Formula	Space group	Functional	Result
TiW5	Cmmm	DFT (r2SCAN)	product of resistivity and electron mean free path along the least favourable axis 10.2 ×10⁻¹⁶ Ω m²
Ca<sub>7</sub>Co<sub>4</sub>Sn<sub>13</sub>	#83	DFT (r2SCAN)	cell volume per atom 23.9 Å3/atom
Cs2US2Cl4	C2/m	r2SCAN shifted to the HSE06 gap + spin-orbit coupling	static index of refraction (electronic only) 1.95; clamped-ion dielectric permittivity ε(∞) 3.80; optical constant n at 589 nm 2.05; zero-frequency electronic birefringence Δn(0) 0.293; birefringence (λ = 589 nm) 0.360; E<sub>onset</sub> (direct absorption, α = 1/μm) 2.57 eV
Hf4NbIr3	I4/mmm	DFT (r2SCAN)	product of resistivity and electron mean free path along the least favourable axis 39.1 ×10⁻¹⁶ Ω m²
Tl<sub>2</sub>SiSeS<sub>2</sub>	#2	r2SCAN+rVV10 shifted to the HSE06 gap	static index of refraction (electronic only) 2.63; clamped-ion dielectric permittivity ε(∞) 6.91; optical constant n at 589 nm 2.87; zero-frequency electronic birefringence Δn(0) 0.155; birefringence (λ = 589 nm) 0.217; E<sub>onset</sub> (direct absorption, α = 1/μm) 2.77 eV
YbBCO (Ba<sub>2</sub>YbCu<sub>3</sub>O<sub>7</sub>)	-	hybrid DFT (HSE06)	computed E<sub>g</sub> 0.00 eV
CaCu<sub>9</sub>Al<sub>4</sub>	#140	DFT (r2SCAN)	average net Bader charge per Ca atom 1.44 e; average net Bader charge per Cu atom -0.81 e; average net Bader charge per Al atom 1.46 e
Ba<sub>2</sub>ScUS<sub>6</sub>	#14	r2SCAN+rVV10	effective electron mass in the c direction 2.1 m_0; electron m* (∥ b) 3.8 m_0; m<sub>e</sub>* (⊥ bc) 42 m_0
NpO<sub>2</sub>F<sub>2</sub>	#166	r2SCAN+rVV10	average net Bader charge per Np atom 3.03 e; average net Bader charge per O atom -0.78 e; average net Bader charge per F atom -0.73 e
Cs<sub>2</sub>Cu<sub>3</sub>VF<sub>12</sub>	#8	r2SCAN+U	cell volume per atom 15.8 Å3/atom
CoSO<sub>4</sub>	#82	r2SCAN+U	valence-band separation E<sub>v1</sub> − E<sub>v2</sub> within the VBM spin channel 0.19 eV
RhTh<sub>2</sub>I<sub>2</sub>	#12	r2SCAN+rVV10	heat of formation -1.18 eV per atom
Rb<sub>2</sub>Ti(PO<sub>4</sub>)<sub>2</sub>	#147	DFT (r2SCAN)	mean atoms-in-molecules (AIM) basin volume for Rb 26.0 Å3; mean atoms-in-molecules (AIM) basin volume for Ti 6.8 Å3; mean atoms-in-molecules (AIM) basin volume for P 2.8 Å3; mean atoms-in-molecules (AIM) basin volume for O 16.0 Å3
NbSe<sub>2</sub>S	#11	r2SCAN+rVV10	imaginary part of the interband dielectric function at 0.5 eV 23; imaginary part of the interband dielectric function at 0.75 eV 11; imaginary part of the interband dielectric function at 1 eV 7.8; imaginary part of the interband dielectric function at 1.25 eV 4.9; imaginary part of the interband dielectric function at 1.5 eV 4.0; imaginary part of the interband dielectric function at 2 eV 5.7
BaAgIn<sub>2</sub>	#166	DFT (r2SCAN)	reflectance at a wavelength of 450 nm 42 %; reflectance at a wavelength of 550 nm 40 %; reflectance at a wavelength of 633 nm 45 %; reflectance at a wavelength of 650 nm 46 %
Li<sub>4</sub>CaIn<sub>8</sub>	#139	DFT (r2SCAN)	reflectance at a wavelength of 450 nm 73 %; reflectance at a wavelength of 550 nm 71 %; reflectance at a wavelength of 633 nm 72 %; reflectance at a wavelength of 650 nm 72 %
Cu<sub>2</sub>ZnAsS<sub>4</sub>	#121	DFT (r2SCAN)	unscreened free-carrier plasma energy ħω_p 1.99 eV; minimum unscreened ħω_p over polarizations 1.41 eV; energy of the lowest plasmon mode 18.85 eV; interband absorption onset energy 0.42 eV; solar absorptance of an opaque sample 71 %; luminous transmittance of a 10 nm thick film 51 %
Li2Mn3AlO8	C2/m	hybrid DFT (HSE06)	computed minimum vertical gap between the valence and conduction bands 2.54 eV
Cu3AuSn	P213	DFT (r2SCAN)	DOS at the Fermi level 0.39 per eV per atom
Ti<sub>3</sub>Mo<sub>3</sub>B<sub>4</sub>	#38	DFT (r2SCAN)	cell volume per atom 11.3 Å3/atom
Ba<sub>2</sub>Sr<sub>2</sub>In<sub>3</sub>	#166	DFT (r2SCAN)	modulus of rigidity (G) 12.5 GPa; Young's modulus (Y) 31.1 GPa; Poisson's ratio 0.24; calculated density 4.62 g/cm3; bulk modulus (K) 19.8 GPa; elastic anisotropy index Aᵁ 0.09
NaTl3MnCl6	R-3c	r2SCAN+U+rVV10	heat of formation -1.47 eV per atom
C<sub>24</sub>H<sub>32</sub>N<sub>10</sub>O<sub>10</sub>Zn	#2	r2SCAN+rVV10	electron effective mass 18.00 m_0
ScZrAg<sub>4</sub>	#123	DFT (r2SCAN)	heat of formation -0.18 eV per atom
Zr4O5N2	I4cm	r2SCAN shifted to the HSE06 gap	static index of refraction (electronic only) 2.35; clamped-ion dielectric permittivity ε(∞) 5.53; optical constant n at 589 nm 2.43; zero-frequency electronic birefringence Δn(0) 0.004; birefringence (λ = 589 nm) 0.001; Abbe value 25
La<sub>5</sub>Pd<sub>2</sub>Au	#140	DFT (r2SCAN)	N(E<sub>F</sub>) with SOC 0.91 per eV per atom
CaAlAtO<sub>6</sub>	#163	r2SCAN + spin-orbit coupling	r2SCAN band gap with spin-orbit coupling 1.96 eV
CrMn<sub>4</sub>Co<sub>10</sub>Ge<sub>5</sub>	#166	DFT (r2SCAN)	product of resistivity and electron mean free path along the least favourable axis 38.9 ×10⁻¹⁶ Ω m²; transport spin polarisation 95 %
Ca<sub>3</sub>MgPt<sub>8</sub>	#160	DFT (r2SCAN)	imaginary part of the interband dielectric function at 3 eV 11; imaginary part of the interband dielectric function at 5 eV 6.0
Pd<sub>9</sub>In<sub>2</sub>Te	#123	DFT (r2SCAN)	Pd 4d projected DOS at the Fermi level (states/eV per Pd atom) 0.46; In 5s projected DOS at the Fermi level (states/eV per In atom) 0.13; In 5p projected DOS at the Fermi level (states/eV per In atom) 0.11; Te 5s projected DOS at the Fermi level (states/eV per Te atom) 0.034; Te 5p projected DOS at the Fermi level (states/eV per Te atom) 0.61
Pd<sub>6</sub>GaSe<sub>2</sub>	#107	DFT (r2SCAN)	avg. Im ε<sub>inter</sub> for λ from 800 to 2500 nm 42
Ca3Fe2Ge4	C2/m	DFT (r2SCAN)	mean atoms-in-molecules (AIM) basin volume for Ca 14.2 Å3; mean atoms-in-molecules (AIM) basin volume for Fe 15.9 Å3; mean atoms-in-molecules (AIM) basin volume for Ge 27.8 Å3